Calculated properties

| Compound | System | Theory | Remark | Result |
|---|---|---|---|---|
| a free-standing (001) film of 6 cation layers cut from polar orthorhombic (Pca21) HfO2 | polar axis c, 1×2 cell, with 2 × (OH⁻ added on the positive face and H⁺ added on the negative face) per 52 Å² cell | r2SCAN+rVV10 | not checked against measurements | mean cation–O bond length for 2-coordinate O on the positively polarized surface 1.98 Å; ⟨q_Bader⟩ of O_2c at the positive polar surface -1.28 e; mean cation–O bond length for 3-coordinate O on the positively polarized surface 2.17 Å; ⟨q_Bader⟩ of O_3c at the positive polar surface -1.27 e; mean cation–O bond length for 4-coordinate O on the positively polarized surface 2.22 Å; ⟨q_Bader⟩ of O_4c at the positive polar surface -1.37 e |
| a free-standing (110) film of 4 cation layers cut from rutile (P42/mnm) SnO2 | at -2% biaxial strain, bare | r2SCAN+rVV10 | not checked against measurements | mean surface M–(μ_2-O) bond distance 1.97 Å; average Bader charge of surface O_2c -1.21 e; mean surface M–(μ_3-O) bond distance 2.04 Å; average Bader charge of surface O_3c -1.27 e |
| substrate-free Hf₀.₅Zr₀.₅O₂ film with a thickness of 6 cation layers, cut parallel to the (100) plane of the polar Pca21 crystal | bare slab strained biaxially to -1.5%, with c as the polar axis and Hf planes alternating with Zr planes | r2SCAN+rVV10 | not checked against measurements | mean cation–O bond length for 2-coordinate O on the positively polarized surface 2.01 Å; ⟨q_Bader⟩ of O_2c at the positive polar surface -1.27 e; mean cation–O bond length for 3-coordinate O on the positively polarized surface 2.06 Å; ⟨q_Bader⟩ of O_3c at the positive polar surface -1.30 e; mean cation–O bond length for 4-coordinate O on the positively polarized surface 2.21 Å; ⟨q_Bader⟩ of O_4c at the positive polar surface -1.34 e |
| a free-standing (111) film of 8 cation layers cut from monoclinic (P21/c) ZrO2 | bare | r2SCAN+rVV10 | not checked against measurements | mean surface M–(μ_2-O) bond distance 2.01 Å; average Bader charge of surface O_2c -1.26 e; mean surface M–(μ_3-O) bond distance 2.16 Å; average Bader charge of surface O_3c -1.34 e; mean surface M–(μ_4-O) bond distance 2.22 Å; average Bader charge of surface O_4c -1.35 e |
| free-standing β-Ga₂O₃ (001) slab (C2/m phase) with 4 cation layers | indices based on a 12.2 × 3.0 × 5.8 Å unit cell, bare surfaces | r2SCAN+rVV10 | not checked against measurements; it may have no barrier to the lower form; only metastable | mean bond length of oxygen with 2 cation neighbours on the face of lower vacuum level E_vac 1.81 Å; average Bader charge of 2-fold cation-coordinated oxygen at the lower-vacuum-level surface -1.22 e; mean bond length of oxygen with 3 cation neighbours on the face of lower vacuum level E_vac 1.95 Å; average Bader charge of 3-fold cation-coordinated oxygen at the lower-vacuum-level surface -1.22 e |